Formula	Symmetry	System	Functional	Remark	Result
a-Ta$_{2}$O$_{5}$ slab with 4.7 surface OH per nm²	-	dicarbonyl(cyclopentadienyl)(ethyl)ruthenium adsorbed, simulation cell cross-section 1.27 nm²	transition-state theory on rev-vdW-DF2//r²SCAN+rVV10	not checked against measurements; one patch of a glass that a learned potential made; the slab has a lower form	Arrhenius activation energy for molecular desorption (250 °C) 0.88 eV; lg(k$_{des}$/s⁻¹), molecular desorption, T = 150 °C 7.8; lg(k$_{des}$/s⁻¹), molecular desorption, T = 250 °C 9.9; lg(k$_{des}$/s⁻¹), molecular desorption, T = 350 °C 11.2; lg(k$_{des}$/s⁻¹), molecular desorption, T = 450 °C 12.2
CHBrI$_{2}$ → CHI$_{2}$ + Br (gas phase)	-	-	CCSD(T)//ωB97X-D3(BJ)	not checked against measurements	bond dissociation energy (BDE) at 0 K 2.45 eV
wurtzite AlN with Lu on 16.7% of the cation sites	-	(0001) film at -1% biaxial strain, one quasi-random Al40Lu8N48 cell, uniform polarization reversal through the layered hexagonal structure	DFT-LDA	the same calculation in r2SCAN+rVV10 missed its lab check; real films switch at far lower fields	E$_{c}$ (intrinsic, max. path slope, forward) 35.0 MV/cm; intrinsic coercive field for backward switching, from the steepest slope of the energy path 35.0 MV/cm
hydroxyl-covered monoclinic HfO$_{2}$(-111) with OH densities of 2.3 nm⁻² (terminal) and 2.3 nm⁻² (bridging)	-	C atom (bonded to 2 F and C, and to O of the surface) of intact adsorbed hexafluorobutadiene, areal coverage of 0.76 per square nanometer	r²SCAN ΔSCF on r²SCAN+rVV10 geometries	its lab check passed, but had no case like this; a bond of the surface opens	C 1s XPS binding energy referred to the vacuum level of the surface before adsorption and calibrated to a single measured peak 295.48 eV
amorphous InGaZnO$_{4}$ cooled from the melt at 270 K/ps	-	Ga atom (neighbours O at 1.86, 1.92, 1.95, 2.01 and 2.10 Å; nearest metal Ga at 3.01 Å; 4.83 Å from the defect) at an O vacancy holding one H (charge 0; as H on metal; the missing O was bonded to 1 In, 1 Ga and 2 Zn; nearest metals Zn at 1.7 Å, In at 2.1 Å, Ga at 2.3 Å, Zn at 2.4 Å and In at 3.4 Å)	HSE06 on r²SCAN geometries	a learned potential made the glass; it may ionize in a larger cell; this form is never the stable one in HSE06	s-channel spin population in the atom's projector augmented-wave sphere 0.004 electrons; p spin population ρ$_{p}$ inside the atom's PAW sphere 0.002 electrons; d spin density integrated over the atom's PAW sphere 0.001 electrons
C (carbon)	Fd-3m	Hf$_{\mathrm{C}}$ center, neutral point defects, number density 1·10²⁰ cm⁻³	r²SCAN + T-matrix and Boltzmann transport	this method missed its lab check	mean phonon-defect scattering rate τ⁻¹ at a frequency of 4 THz 48 ns⁻¹; mean phonon-defect scattering rate τ⁻¹ at a frequency of 6 THz 820 ns⁻¹; mean phonon-defect scattering rate τ⁻¹ at a frequency of 8 THz 87 ns⁻¹; mean phonon-defect scattering rate τ⁻¹ at a frequency of 12 THz 78 ns⁻¹; mean phonon-defect scattering rate τ⁻¹ at a frequency of 16 THz 160 ns⁻¹; mean phonon-defect scattering rate τ⁻¹ at a frequency of 24 THz 150 ns⁻¹
one Al atom in Cu(110) (substitutional site, top surface layer)	-	-	rev-vdW-DF2	this method missed its lab check on pure metals	substitution energy of Al for Cu relative to bulk Al and bulk Cu -0.75 eV; E$_{segr}$ from a like site at 3.7 Å depth to this site (negative if exothermic) -0.08 eV
Al$_{2}$O$_{3}$ (alumina)	R-3c	corundum phase, [0001] compression, transverse and shear stresses relaxed	r2SCAN meta-GGA	-	[2-1-10] lateral strain at a longitudinal compressive strain of 12% 2.9 %; [2-1-10] lateral strain at a longitudinal compressive strain of 14% 3.5 %; [2-1-10] lateral strain at a longitudinal compressive strain of 16% 4.2 %; [2-1-10] lateral strain at a longitudinal compressive strain of 18% 4.8 %; [2-1-10] lateral strain at a longitudinal compressive strain of 20% 5.6 %; [2-1-10] lateral strain at a longitudinal compressive strain of 22% 6.4 %
one Ni atom on free-standing pristine monolayer 1H-MoS2, at 6% biaxial tension	-	-	RPBE on r²SCAN+rVV10 geometries	not checked against measurements	trans-sheet penetration energy barrier measured from the as-landed position 1.65 eV
MoSi$_{2}$ (molybdenum disilicide)	I4/mmm	Ga$_{\mathrm{Si}}$ center	GGA-PBEsol	not checked against measurements	ΔE$_{f}$ relative to the most stable Ga site (Mo-rich limit set by E$_{f}$ = 0 for a native defect) 0.00 eV; ΔE$_{f}$ relative to the most stable Ga site (Si-rich limit set by E$_{f}$ = 0 for a native defect) 0.99 eV; formation energy relative to the most stable Ga site, at the midpoint of the chemical potential range 0.00 eV
an extra N atom in amorphous Ta36Si14N50	-	in one cell, at the highest saddle of the easiest endless path, with nearby atoms Si 2.03, Ta 2.09, Ta 2.09, Si 2.19, Si 2.20, Ta 2.51 Å away, without zero-point energy	RPBE on rescaled r²SCAN geometries	not checked against measurements; exchange with the host's own atoms wasn't searched, and may be easier; for H in metallic glasses such barriers are mostly above the measured ones; a learned potential made the glass	energy barrier to permeation per permeating atom measured from gas-phase N$_{2}$ 1.43 eV; activation energy for diffusion 2.58 eV
non-crystalline In–Ga–Zn oxide with [In]:[Ga]:[Zn] = 2:3:1	-	O atom (bonded to 1 In, 1 Ga and 1 Zn; to 2 In, 1 Ga and 1 Zn without the defect; 2.98 Å from the defect) at an O vacancy (charge 0; the missing O was bonded to 1 In, 1 Ga and 1 Zn; nearest metals Ga at 1.4 Å, Zn at 2.0 Å, In at 2.0 Å, In at 3.3 Å and Zn at 3.4 Å)	LAK on r²SCAN geometries	such values missed their lab check; a learned potential made the glass	¹⁷O quadrupolar coupling constant C_Q 4.56 MHz
a shorted capacitor of tetragonal (P4mm) PbTiO3 (001) between RuO2-ended SrRuO3(001) electrodes	-	17 cation planes thick, ending in PbO, cubic perovskite SrRuO3 strained to fit the film, abrupt single-domain model, with Ba in place of all the outermost cations at its top interface	PBEsol on r²SCAN+rVV10 geometries	not checked against measurements; carriers spilled into the film in r2SCAN+rVV10, so barriers and fields reflect a pinned band edge, not the interface; sensitive to spin; a band edge is near the Fermi level in r2SCAN+rVV10, so carriers may spill into the film	difference in average electron barrier height of the two interfaces (polarization up minus down) -0.31 eV
gas-phase dissociative ionization e⁻ + SnMe3(SiCl3) → SnMe2(SiCl3)⁺ + CH3 + 2 e⁻	-	-	ωB97M-V//ωB97X-D3(BJ)	not checked against measurements	thermochemical threshold at 0 K 9.71 eV
Σ11 (77-1)/(-5-57)[1-10] asymmetric tilt grain boundary in rock-salt MgO	-	-	HSE06 hybrid DFT	not checked against measurements	work of separation (W$_{sep}$) 2.35 J/m^2
LaF$_{3}$(0001)	-	reaction La* + F* + iPrOH(g) → La(OiPr)* + HF(g) at a top La atom (originally bonded to 9 F), 1.33 nm^2 surface supercell	ωB97M-V//r²SCAN+rVV10	not checked against measurements	ΔE of ligand uptake 0.28 eV
W(110) (clean surface)	-	reaction MoCl5 → MoCl5* (between the inhibitors) at a full inhibitor layer of C6H6 (bound by C6H6 → C6H5* + ½ H2; 2.7 per nm²), 10 Pa gas pressure, 1.48 nm² cell	transition-state theory on optB88-vdW//r²SCAN+rVV10	not checked against measurements; each molecule is taken to wait as the bound ion; from a constrained structure, not a true saddle; the adsorbed precursor is ionized, so this holds only at about one per cell; the inhibitors move aside, over an unknown barrier; the product can fall back, so it assumes a further step that takes 1 s; the top may be a constrained point on the way into the layer; with estimated vibrations	common logarithm of the net per-site reaction rate in s⁻¹ at 250 °C, competition from other reactions ignored -4.5; common logarithm of the net per-site reaction rate in s⁻¹ at 400 °C, competition from other reactions ignored -2.0; common logarithm of the net per-site reaction rate in s⁻¹ at 550 °C, competition from other reactions ignored -3.7
polar orthorhombic (Pca21) HfO2 with Fe on 12.5% of the cation sites and compensating vacancies on 3.12% of the O sites	-	stress-free, one quasi-random Hf28Fe4O62 cell	HSE06 hybrid DFT	not checked against measurements	one third of the trace of the optical dielectric tensor 4.46
the reaction H2* → 2 H* on Al/Sc-terminated Al3Sc(111)	-	-	optB88-vdW//rev-vdW-DF2	the same calculation in rev-vdW-DF2 missed its lab check; DFT didn't follow the whole path	barrier height from the adsorbed reactant to the transition state 0.50 eV; TS energy vs. gas-phase reactant 0.23 eV
the aqueous cleavage of the B-N bond of B(OH)2-NHSiH3 (a cluster model of SiBN) by HF	-	3 further explicit waters, etchant at 1 mol/L, associative path	r²SCAN-D4/SMD//B3LYP-D4	this method missed its lab check; the change with temperature is unreliable	decadic logarithm of the Eyring–Polanyi rate per bond in s⁻¹ at 80 °C with etchant at 1 mol dm⁻³ 1.7
breakup of the free negative ion MoH$_{2}$Cl⁻ into MoH$_{2}$ and Cl⁻ fragments	-	-	ωB97M-V//ωB97X-D3(BJ)	not checked against measurements	dissociation energy (T = 0 K) 2.35 eV
HfO$_{2}$:Al (Pca2₁, 12.5% cation-site substitution, 3.12% of O sites vacant for charge balance)	-	zero external stress, one Hf$_{28}$Al$_{4}$O$_{62}$ SQS supercell, one domain, index 1 for the long axis and 3 for the polar axis, pointing along P relative to fluorite	r²SCAN+rVV10	not checked against measurements; a more distorted form of the stress-free polar phase is lower	clamped-film piezoelectric coefficient d33,f along c -7.05 pm/V
near-interface As vacancy at Al$_{2}$O$_{3}$ on cation-terminated In$_{0.5}$Ga$_{0.5}$As(001)	-	within the In$_{0.5}$Ga$_{0.5}$As layer, 7.9 Å from its lower (001) face (cation-terminated) adjoining Al$_{2}$O$_{3}$ at interface 2, first shell 2 Ga + 2 In	HSE06 hybrid DFT	one site in one model; the defect moves or rebonds away from this site	spin-only total magnetic moment of the supercell, charge state -3 0.00 μB; smallest Ga-In spacing across the vacancy for defect charge -3 2.66 Å
amorphous In-Ga oxide (In:Ga = 3:1)	-	O atom (bonded to 2 In and 1 Ga; 2.90 Å from the defect) at an O vacancy (charge +2; the missing O was bonded to 3 In and 1 Ga; nearest metals In at 2.2 Å, Ga at 2.3 Å, In at 2.3 Å, In at 2.8 Å and Ga at 3.1 Å)	r2SCAN meta-GGA	such values missed their lab check; a learned potential made the glass	¹⁷O quadrupolar coupling constant C_Q 5.58 MHz; η (EFG) 0.70